Calculated properties

1. BaRuO3 in Pn-3, cubic: DFT-r2SCAN bulk elastic modulus 136 GPa
2. Mg13GeTe7Se7(21-31) surface in R3, rhombohedral: DFT-r2SCAN surface energy γ 0.47 J m-2
3. V2O5 in P4122: DFT-HSE06 net magnetic moment μ 0.00 μB/atom
4. Sr4Ru3O12(10-17) surface in R-3, rhombohedral: DFT-r2SCAN electron work function 5.22 eV
5. Sc3AsTe in Pnma, orthorhombic: DFT-r2SCAN rigidity modulus 52 GPa, E 128 GPa
6. Zn8I2O15 in P-31m, trigonal: DFT-r2SCAN net magnetic moment μ 0.00 μB/atom
7. Mg6TiO8 in Cmcm, ion: Cu, by: interstitial, directions: 1: r²SCAN (on a learned potential's structures, which DFT didn't relax again where its forces were small, with any size correction from that potential's own relaxations) E_m (Cu_i, lowest-barrier path) 4.94 eV
8. Co13Ir2(1-21) surface in P-1, triclinic: DFT-r2SCAN E_ad of H using r²SCAN -0.64 eV, E_ad of S using r²SCAN -1.98 eV, r2SCAN adsorption energy of H relative to that of S 1.34 eV
9. CoNi2Ga3Ge in R-3m, rhombohedral: DFT-r2SCAN volume per atom 13.2 A^3/atom
10. Cs8LiZn10AsS16 in P1: DFT-r2SCAN formation energy from the elements -1.13 eV per atom
11. Ca2Pd9Hg in P4/mmm, compare: mixture: BEEF-vdW against the same mixture ΔE vs. competing-phase mixture (BEEF-vdW) 22 meV atom⁻¹
12. full-Heusler Ru2TiSi(100) surface: DFT-r2SCAN surface energy γ 3.09 J m-2